DFT results

| Compound | Case | Method | Remark | Theoretical mean energy of the third-lowest majority-spin Mn d level in the gap (above the valence band edge) [eV] | Theoretical bottom of the third-lowest majority-spin Mn d level in the gap (above the valence band edge) [eV] | Theoretical top of the third-lowest majority-spin Mn d level in the gap (above the valence band edge) [eV] | Filling of the third-lowest majority-spin Mn d level in the gap [%] | Share on Mn of the third-lowest majority-spin Mn d level in the gap [%] |
|---|---|---|---|---|---|---|---|---|
| 4H polytype of SiC (P6₃mc) in which manganese occupies 1.56% of the silicon sites (7.6×10²⁰ dopants per cm³) | neutral dopant in a periodic supercell, quasi-cubic site with 4 C neighbors, undoped r2SCAN lattice parameters, 3m site symmetry, without SOC | HSE06 on r2SCAN geometries | not checked against measurements; another form is close in energy, and other methods may prefer it | 2.05 | 2.02 | 2.06 | 0.0 | 48 |